Simulation summary

When monoclinic ScInW<sub>2</sub>N<sub>6</sub> [Pm] is calculated with hybrid DFT (HSE06), the smallest first-neighbour distance of indium is 2.134 Å and the longest In–X distance (X = first-shell neighbor) is 2.464 Å. When monoclinic InTaSe<sub>4</sub> [P2/c] (under uniaxial strain of +2% in the [100] direction) is calculated with DFT (r2SCAN) (remark: doubtful), the smallest first-neighbour distance of indium is 2.662 Å and the longest In–X distance (X = first-shell neighbor) is 2.840 Å.